crystal	symmetry	functional	remark	formation energy [eV per atom]
Sc3Pd2Al4	P-6	DFT (r2SCAN)	-	-0.79
Y4SnTe4	C2/m	SCAN+rVV10	doubtful: it includes the strain energy of another functional's geometry	-1.46
RbNa2ReO4	I-4	SCAN+rVV10	-	-1.77
SrIn2SnO6	R-3	MACE-MPA-0 (machine-learned potential)	-	-2.04
PdCuAgAu5	C2/c	DFT (r2SCAN)	-	-0.06
Ni2Se3	R-3	DFT-LDA	doubtful: it includes the strain energy of another functional's geometry	-0.23
HfNb2Sn	P21/m	r2SCAN+D3(BJ)+SOC	doubtful: it includes the strain energy of another functional's geometry	-0.23
NbNi2	I4/mmm	DFT-LDA	doubtful: it includes the strain energy of another functional's geometry	-0.25